First-principles data

Compound; Symmetry; Case; Method; Remark; ²⁹Si a_iso [MHz]; Anisotropic ²⁹Si hyperfine constant b (A∥ = a + 2b) [MHz]
diamond cubic Si; Fd-3m; Al on Si's site next to a vacancy of Si, charge -2, spin 1/2, about C2h symmetry, nucleus: Si with 4 Si at 2.35 to 2.36 Å, 3.97 Å from the atom with the most spin, mean of 4 alike; HSE06; the isotropic part lacks core polarization; -7.62; -2.06